| Formula | Space group | Case | Method | Remark | Top optical phonon [cm⁻¹] |
|---|---|---|---|---|---|
| cadmium gallium hafnium oxide (CdGa2HfO6) | No. 164 | - | SevenNet-l3i5+D3(BJ) (machine-learned potential) | without LO-TO splitting | 740 |
| MgScInSi | Pmmm | - | PBEsol | without LO-TO splitting | 295 |
| BaGeN2 | P4/nmm | - | HISS | without LO-TO splitting | 773 |
| Ba2Au2CoO2Se2 | No. 139 | cell parameters taken from Ba2Ag2CoO2Se2 | r2SCAN | doubtful: a control may not isolate what it is meant to, or may not be quite as described; without LO-TO splitting | 364 |
| intermetallic K2SrIn | No. 123 | - | HISS+SOC | without LO-TO splitting | 96 |
| BaZnSi | P63/mmc | - | r2SCAN | without LO-TO splitting | 254 |
| CsSiS3 | No. 2 | +1.5% [100] uniaxial strain | PBEsol | without LO-TO splitting | 546 |
| intermetallic Ta4FeCo | No. 97 | under +1.5% shear between [110] and [001] | PBEsol | without LO-TO splitting | 314 |